Simulation summary

Formula  Space group  Case  Theory  Remark  Result
Ti_Ni at the CSL interface between NiAl(110) and bilayer graphene  -  one solute atom per 1.04 nm², matched at 9:20 surface cells, rotated by 30°, graphene strained by 0.8% and -1.2%  RPBE+D4  the same calculation in r2SCAN missed its lab check; an idealized interface, with no sites tried inside the graphene; its dispersion energy is unsure; its electronic state is unsure  Rice-Wang change in work of separation per solute atom, solute on the NiAl fracture surface (negative if embrittling) 0.39 eV
Mo2C  Pbcn  S trapped at a vacancy of C  r²SCAN+rVV10 on rescaled r²SCAN geometries  not checked against measurements; the lowest interstitial has a host atom off its site, which may take a high barrier to reach; in the undisturbed crystal it would dissolve less, bind to vacancies more strongly and perhaps move faster  common logarithm of the vacancy content per matrix atom that puts half of the S in S–vacancy complexes at 100 °C -27.6; common logarithm of the vacancy content per matrix atom that puts half of the S in S–vacancy complexes at 400 °C -15.2; common logarithm of the vacancy content per matrix atom that puts half of the S in S–vacancy complexes at 800 °C -9.4
amorphous phase of LaAlO₃  -  reaction Al-O + NH3 → Al-NH2 + H-O of one molecule with one Al-O bond, one representative site: d(Al–O) = 1.79 Å, attacked Al neighbors 4 O, leaving O neighbors 2 Al + 1 La, ∠Al–O–X = 93°, 126° from this bond  r²SCAN on r²SCAN+rVV10 geometries  the same calculation in r2SCAN+rVV10 missed its lab check on reaction energies; a learned potential made the glass; other bonds change too; the search is unsure in glasses with a metal; the attacked bond doesn't fully break; includes a lasting rearrangement of the glass  energy of reaction from the separated gas molecule and glass, negative when energetically favored 1.47 eV
polar orthorhombic (Pca21) HfO2 with Nd on 6.25% of the cation sites and compensating vacancies on 1.56% of the O sites  -  (111) film at +2% biaxial strain, one quasi-random Hf30Nd2O63 cell, uniform polarization reversal with the polar and spacer layers swapping roles  r²SCAN+rVV10  this method missed its lab check; another path to the same state is lower; real films switch at far lower fields  theoretical intrinsic coercivity from the steepest slope of the polarization-reversal path, forward 11.8 MV/cm; ideal coercive field from the steepest point of the switching energy profile, backward 12.0 MV/cm
amorphous In-Ga-Zn-O (In:Ga:Zn = 3:1:2)  -  Ga atom (bonded to 4 O; 3.54 Å from the defect) at an O vacancy holding two H (charge +2; as one H on metal and a hydroxyl; the missing O was bonded to 4 In; nearest metals In at 2.1 Å, In at 2.3 Å, In at 2.3 Å, In at 2.6 Å and Ga at 3.5 Å)  r2SCAN  not checked against measurements; a learned potential made the glass; without the cell's charged background, about 0.2 eV higher per unit of positive charge; with the core hole its sign may differ  initial-state Ga 1s binding energy relative to the average for gallium in the defect-free film 0.50 eV; ΔEB(Ga 1s, initial state) with respect to the same site in the defect-free cell 0.19 eV
interstitial O atom in the vicinity of the a-HfO₂/a-InGa₃Zn₂O₈ interface  -  5.9 Å into the amorphous InGa3Zn2O8 from interface 1, bonded to 1 Ga + 1 O + 1 Zn at charge 0, bonded to 3 Ga at charge -2, Fermi level at the VBM of amorphous InGa3Zn2O8, against O2 molecules  HSE06  one site in one model; the defect moves or rebonds away from this site; its depth differs with its charge; not checked against measurements  formation energy of the defect with charge q = -1 3.63 eV
Si(100)-(2×1), with one Br on each dimer atom  -  etch step (*Si)2(*SiBr)SiBr + H2O(g) + H2O(g) → (*Si)2(*SiBr)Si(OH) + HBr(g) + H2O(g) (H2O replacing Br, with a second H2O as the proton's relay), 1.18 nm² cell  transition-state theory on HSE06-D3(BJ)//r²SCAN+rVV10 with a ωB97M-V cluster correction  r2SCAN+rVV10 missed its lab check on barriers; the products lie above the transition state  log₁₀ of the surface reaction rate constant k (s⁻¹) from the adsorbed state at 25 °C -3.0; log₁₀ of the surface reaction rate constant k (s⁻¹) from the adsorbed state at 250 °C 1.6; log₁₀ of the surface reaction rate constant k (s⁻¹) from the adsorbed state at 600 °C 3.8
bare W(110)  -  surface W atom (bonded to 10 W, and to O of the adsorbate; level with the adsorbate-free surface's top heavy atom; one of 2 alike) beside reacted SOCl2 (split into S (on W), O (on W) and 2 × Cl (on W)), coverage 0.88 per nm²  PBEsol ΔSCF on r²SCAN+rVV10 geometries  its lab check passed, but had no case like this; other products may be lower  W 4f7/2 binding energy (referenced to the Fermi level, calibrated to one measured line) 31.33 eV; XPS chemical shift of W 4f7/2 from the substrate component -0.06 eV
uncharged aqueous species [MoO(C₆H₅O₇)(H₂O)₂]  -  distorted octahedral, doublet, ligand bound by 1 alcohol O and 2 carboxyl O, protonated at carboxyl O; ligand, in any protonation state: citrate  ωB97M-V/SMD//B3LYP-D4 with no outer waters  -  Mo–O(ligand alcohol) Wiberg bond index 0.83; lowest Mo–O(carboxyl) Wiberg bond index 0.30; max WBI(Mo–O_carboxyl) 0.56; WBI(Mo–O_oxo) 1.94; lowest Mo–OH2 Wiberg bond index 0.31; max Wiberg BO for Mo–aqua bonds 0.33
non-crystalline In-Zn oxide of metal composition In:Zn = 1:2  -  O atom (bonded to 1 In and 3 Zn at 1.93 to 2.18 Å), no defects, quench #5  r2SCAN  such values missed their lab check; a learned potential made the glass  oxygen-17 quadrupolar coupling C_Q -2.85 MHz; EFG asymmetry parameter η 0.29
amorphous W₅₀Si₂₀N₃₀ with one added Na atom  -  inserted into the largest voids, then relaxed, average over sites  PBEsol on r²SCAN geometries  the same calculation in r2SCAN missed its lab check; a learned potential made the glass; the glass settled further at some sites; single hops understate the barrier to diffusion  energy barrier of the most facile single hop 2.01 eV; E_sol at the TS of the minimum-barrier hop (vs. bulk Na) 2.55 eV
amorphous InGaZnO₄ with one added Au atom  -  +1 charge state, Fermi level at the middle of the gap, averaged over supercells using the most stable site in each  DD-PBE0 on r²SCAN geometries  not checked against measurements; a learned potential made the glass  solution energy relative to a free Au atom -2.50 eV
Hf₀.₅Zr₀.₅O₂/SiO₂/Si(001)  -  interstitial H (charge -1; 4.4 Å into the amorphous Hf0.5Zr0.5O2 from the SiO2/Hf0.5Zr0.5O2 interface nearest the channel's lower face; nearest its centre are H at 0.0 Å, Hf at 2.0 Å and Hf at 2.1 Å) in a stack  PBEsol on HSE06 geometries  atoms' shifts narrowly missed their lab check; one small model of the interface; includes a wider rearrangement of the stack  defect-induced initial-state O 1s core-level shift for one atom 2.7 Å from the defect center -0.01 eV; defect-induced initial-state O 1s core-level shift for one atom 2.8 Å from the defect center -0.05 eV; defect-induced initial-state O 1s core-level shift for one atom 2.9 Å from the defect center -0.13 eV; defect-induced initial-state O 1s core-level shift for one atom 3.0 Å from the defect center -0.09 eV; defect-induced ΔEB(O 1s) (initial state, one atom 3.5 Å from the defect center, lower of 2 distinct values there) -0.24 eV; average initial-state O 1s BE shift due to the defect for the 2 atoms in the higher-valued of 2 groups 3.5 Å from its center -0.08 eV
4H-SiC  -  arsenic–chlorine complex (As_{Si}–Cl_{C}), 4H polytype, charge +1, spin 1/2, on the hexagonal site of C and the hexagonal site of Si, about Cs symmetry, nucleus: As with 3 C at 1.91 Å and 3 Si at 2.51 Å, part of the defect, 4.23 Å from the atom with the most spin  HSE06  rough, as it's sensitive to the k-mesh; the isotropic part lacks core polarization; in a test radical the isotropic part was over 25% off the all-electron value  ⁷⁵As isotropic hyperfine coupling constant a_iso 8.20 MHz; axial hyperfine interaction parameter b for ⁷⁵As (where A∥ = a + 2b) 0.12 MHz
In₂O₃ (amorphous)  -  O atom (bonded to 4 In at 2.05 to 2.57 Å), no defects, quench #6  r2SCAN  such values missed their lab check; a learned potential made the glass  oxygen-17 quadrupolar coupling C_Q 3.07 MHz; EFG asymmetry parameter η 0.83
amorphous In-Ga-Zn-O (In:Ga:Zn = 5:1:6)  -  O atom (bonded to 4 Zn; 3.94 Å from the defect) at interstitial H (charge -1; as a hydroxyl; nearest metals Zn at 2.5 Å, Zn at 2.6 Å, Ga at 2.6 Å, Zn at 2.7 Å and Zn at 3.0 Å)  HSE06 on r²SCAN geometries  such values missed their lab check; a learned potential made the glass; it may ionize in a larger cell; metals trap two of the electrons, and in HSE06 such forms are almost never as stable as charge +1; includes a lasting rearrangement of the glass  oxygen-17 quadrupolar coupling C_Q -2.10 MHz
metal-ferroelectric-metal stack of (001)-oriented P4mm PbZr₀.₅Ti₀.₅O₃ and Pd(001) electrodes at zero bias  -  16 cation planes thick, ending in (Zr,Ti)O2 below and PbO above, ordered alloy, fcc Pd strained to fit the film, single domain, at the bottom electrode  PBEsol on r²SCAN+rVV10 geometries  the same calculation in r2SCAN+rVV10 missed its lab check; sensitive to the k-mesh; sensitive to spin; an interface reacted; includes any change in the interface's bonding  electron barrier change ΔΦn upon polarization switching (away from the electrode minus toward it) 1.15 eV
HI adsorbed on Ru(0001) precovered with 2,3-dimethylbutadiene at 1.3 molecules per nm²  -  1.59 nm² cell, dmbd: 2,3-dimethylbutadiene  RPBE//rev-vdW-DF2  the same calculation in rev-vdW-DF2 missed its lab check on clean surfaces; an adsorbed state may be short-lived; the clean surface's cell may differ in width  ΔΔE_ads vs. clean surface (positive = weaker binding) 0.20 eV
corundum (Al₂O₃)  -  silver interstitial defect (Agᵢ), total magnetic moment 1 μB for q = 0 and 0 μB for q = -1, metastable configuration at q = 0  HISS  one charge is never the lowest (negative U); this method missed its lab check  (0/-1) defect level above the top of the valence band 6.99 eV; (0/-1) defect level below the bottom of the conduction band 2.45 eV
cubic AuAl₂  Fm-3m  tungsten diffusion by exchange with a vacancy, Al-site species + V_Al pair, chemical-potential range cut off by elemental precipitation or spontaneous vacancies, stability against other compounds not imposed  optB86b-vdW on r²SCAN geometries  the same calculation in r2SCAN missed its lab check; diffusion in real samples may be far faster  Q with thermal equilibrium vacancies (Au-rich limit) 2.32 eV; Q with thermal equilibrium vacancies (Al-rich limit) 2.98 eV
homogeneous gas-phase protolytic reaction between Nb(CH₃O)F₄ and CH₃OH producing Nb(CH₃O)₂F₃ and HF  -  -  PBE0-D3(BJ)//ωB97X-D3(BJ)  the same calculation in ωB97M-V missed its lab check on transition metals' reaction enthalpies  enthalpy of reaction at 298 K 13.9 kJ/mol
β-Si₃N₄  -  titanium–vacancy complex (Ti_{Si}–v_{N}), N site type: 3 × Si at mean 1.73 Å, spin polarization 0 μB at q = +3 and 1 μB at q = +2, metastable minimum used for q = +3  DD-r²SCAN  one charge is never the lowest (negative U); such values missed their lab check  ΔE_rel at q = +3, initial geometry q = +2 1.41 eV; Huang–Rhys factor for lattice relaxation after the charge-state change +2 → +3, evaluated in charge state +3 41; effective vibrational quantum ħΩ at charge +3 along the generalized coordinate Q between charge states +3 and +2 31 meV; ΔE_rel at q = +2, initial geometry q = +3 0.99 eV; Huang–Rhys factor for lattice relaxation after the charge-state change +3 → +2, evaluated in charge state +2 23; effective vibrational quantum ħΩ at charge +2 along the generalized coordinate Q between charge states +3 and +2 37 meV
ZnO  -  zinc-site manganese (Mn_{Zn}), charge state +1, 4 unpaired electrons  HSE06  from a small supercell, whose images affect the defect strongly  smallest eigenvalue of the on-site force-constant matrix of Mn 10.1 eV/Å²; Mn self-force constant in the principal direction of intermediate stiffness 16.4 eV/Å²; on-site force constant of Mn along the stiffest direction 17.7 eV/Å²
La-doped polar orthorhombic Hf₀.₇₅Zr₀.₂₅O₂ (Pca2₁) with La on 6.25% of cation sites and charge-compensating vacancies on 1.56% of O sites  -  mechanically free, single SQS configuration Hf₂₃Zr₇La₂O₆₃, uniform polarization flip, spacer layers turn polar and polar layers turn into spacers  PBEsol  not checked against measurements  polarization reversal barrier 57.4 meV per formula unit; energy of the switched state referenced to the as-built state, dopants staying on the same sites 28.7 meV per formula unit; c-axis spontaneous polarization, half the polarization change on switching 46.8 μC cm⁻²
SiO₂ on polar GaN surfaces  -  N vacancy with added F (charge 0; 0.2 Å into the GaN from the interface at the Ga face (0001) of GaN; nearest its centre are F at 0.0 Å, Ga at 1.9 Å and Ga at 1.9 Å) in a stack  PBEsol on HSE06 geometries  atoms' shifts narrowly missed their lab check; one small model of the interface  defect-induced ΔEB(O 1s) (initial state, one atom 3.7 Å from the defect center, lower of 2 distinct values there) -1.14 eV; initial-state contribution to the defect-induced O 1s binding-energy shift ΔEB of an individual atom 3.7 Å from the defect center (algebraically higher of 2 distinct shifts at that distance) 0.08 eV; defect-induced initial-state N 1s core-level shift for one atom 3.9 Å from the defect center 0.29 eV
alpha-AlF₃  -  argon interstitial defect (Arᵢ)  G₀W₀@r²SCAN + r²SCAN relaxation energies  a lower state may be missing; the carriers may be the host's own; a charge may not be stable; the host's gap may be too narrow; not converged with the cell's size; not checked against measurements  (+1/0) defect level above the top of the valence band 1.95 eV
non-crystalline Ga-Zn oxide of metal composition Ga:Zn = 5:1  -  O atom (bonded to 2 Ga and 1 Zn at 1.82 to 1.92 Å), no defects, quench #5  r2SCAN  such values missed their lab check; a learned potential made the glass  oxygen-17 quadrupolar coupling C_Q 5.72 MHz; EFG asymmetry parameter η 0.24
thermal ALD cycle NiCl₂ / purge / Si₂H₆ / purge for Ni on Ni(111)  -  doses: 10 Pa for 2 s then 100 Pa for 10 s, with 5 s purges  a mean-field microkinetic model on RPBE//rev-vdW-DF2 (worse than guessing on published processes)  this model missed its lab check; growth may be false or begin too cold, as the functionals may put it too far downhill; some by-products' volatility is assumed; self-limited growth, with solid Ni31Si12 favoured  net growth per cycle of nickel at a deposition temperature of 100 °C 15 atoms/nm²
gas-phase protonolysis TS for WF₆ + HBr → WBrF₅ + HF  -  along the singlet reaction coordinate  ωB97X-D3(BJ)  -  r_W–F (breaking bond) 2.05 Å; breaking-bond W-F MBO 0.62; r_H–Br (breaking bond) 1.58 Å; breaking-bond H-Br MBO 0.64; forming W–Br bond length 2.81 Å; Mayer bond order of the forming W-Br bond 0.54
amorphous In-Ga-Zn-O (In:Ga:Zn = 2:3:1)  -  O atom (bonded to 1 In and 2 Ga; 2.36 Å from the defect) at an O vacancy with one H 2.6 Å away (charge -1; as H on metal; the missing O was bonded to 3 In; the metals nearest to the vacant site are In at 1.5 Å, In at 2.0 Å, In at 2.3 Å, Ga at 3.1 Å and Zn at 3.2 Å)  r2SCAN  such values missed their lab check; a learned potential made the glass; metals trap two of the electrons, and in HSE06 such forms are almost never as stable as charge +1  oxygen-17 quadrupolar coupling C_Q 5.02 MHz; EFG asymmetry parameter η 0.72
gaseous CoClBr2  -  name: dibromochlorocobalt  r²SCAN-D4//ωB97X-D3(BJ)  not checked against measurements; this method's vertical and adiabatic electronic energies are in an impossible order, so at least one is poor  vertical ionization potential 10.34 eV; adiabatic ionisation energy to the rearranged cation 10.52 eV
bilayer of BiTeI (Te-Bi-I from the bottom) in AbC BaC stacking  -  stacking written from the bottom layer up, anion sites capitalized  r²SCAN+rVV10  not checked against measurements  energy referenced to the AbC AcB stacking order -1.50 meV per unit cell; Δφ (electrostatic potential in vacuum, above minus below) -820.2 mV; interlayer charge transfer (electrons moved from the lower to the upper layer) 1.79 ×10¹² cm⁻²